Calculated properties

Calculations on the reaction GeH3(g) + H* → GeH4(g) (abstraction by a radical) at a surface Ge atom next to Ge on H-covered Si(001)-2×1 (2.36 nm² cell) with r2SCAN+rVV10 (remark: its k-points omit Γ, so the gap may be too wide) yield an E_HOMO − E_vac of the slab before the reaction step of -5.38 eV, an energy of the slab's lowest unoccupied state relative to the vacuum level before reaction of -3.39 eV, a position of the slab's highest filled level on the vacuum scale following the reaction and release of any volatile product of -5.12 eV and a lowest unoccupied orbital energy of the slab on the vacuum scale after the step, once any gaseous product has left of -4.11 eV. With HSE06 on r2SCAN geometries, we obtain for an O atom (bonded to 2 In and 1 Ga at 1.92 to 2.04 Å) in amorphous 2:3:1 indium-gallium-zinc oxide (quenched sample no. 8, free of defects) (remark: such values missed their lab check; a learned potential made the glass) a C_Q (e²qQ/h) of ¹⁷O of 5.36 MHz.